Simulation summary

Formula & Case & Functional & Remark & Result \\
\hline
thermal atomic layer deposition of MoSi2 on the Si-terminated (10-11) surface of hexagonal MoSi2 using sequential Mo(CO)6, SiHCl3 and H2 pulses & doses: 10 Pa for 2 s then 100 Pa for 10 s then 100 Pa for 10 s, with 5 s purges & a mean-field microkinetic model on RPBE//rev-vdW-DF2 (worse than guessing on published processes) & this model missed its lab check; the model has no sink for the precursor's carbon, so any that stays limits growth; some by-products' volatility is assumed; no growth of MoSi2; that may be false, as this functional puts deposition too far uphill & net Mo GPC at 400 °C 0.00 atoms/nm²; net Si GPC at 400 °C 0.00 atoms/nm² \\
MoO$_2$Br$_2$/(CH$_3$)$_3$CNH$_2$ thermal ALD of Mo$_2$N on Mo/N-terminated β-Mo$_2$N(001) & doses: 10 Pa for 2 s then 100 Pa for 10 s, with 5 s purges & a mean-field microkinetic model on RPBE//rev-vdW-DF2 (worse than guessing on published processes) & this model missed its lab check; the model lacks some of a nitride's states, so a lack of growth may be false; no growth of Mo2N; that may be false, as this functional puts deposition too far uphill & net Mo GPC at 400 °C -0.058 atoms/nm²; net N GPC at 400 °C 0.00 atoms/nm² \\
Mo$_5$Si$_3$ thermal ALD with alternating MoF$_6$ and SiH$_2$I$_2$ pulses, MoF$_6$ first, on Si-terminated Mo$_5$Si$_3$(110) & doses: 10 Pa for 2 s then 100 Pa for 10 s, with 5 s purges & a mean-field microkinetic model on optB88-vdW//rev-vdW-DF2 (worse than guessing on published processes) & this model missed its lab check; some by-products' volatility is assumed; saturation is unsure, as dense layers rebuild the surface; no growth of Mo5Si3; that may be false, as this functional puts deposition too far uphill & net Mo GPC at 100 °C 0.00 atoms/nm²; net Si GPC at 100 °C 0.00 atoms/nm² \\
thermal (plasma-free) ALD of Mo on Mo(321), MoCl$_4$ + HCOOH chemistry & doses: 10 Pa for 2 s then 100 Pa for 10 s, with 5 s purges & a mean-field microkinetic model on rev-vdW-DF2 (worse than guessing on published processes) & this model missed its lab check; every site acts as a step edge in the model; no growth of Mo, with solid MoCl2 favoured; that may be false, as this functional puts deposition too far uphill & net Mo GPC at 100 °C 0.00 atoms/nm² \\